Simulation summary

crystal, case, method, remark, transition level above valence band of 4H-SiC (0/-1) [eV], transition level above valence band of 4H-SiC (-1/-2) [eV]
carbon vacancy close to the interface between a SiO2 overlayer and 4H-SiC(11-20), "6.9 Å into the 4H-SiC from interface 1, at a site bonded to 4 Si", r²SCAN, one site in one model; a metastable level in HSE06; the same calculation in HSE06 missed its lab check, 2.35, 2.32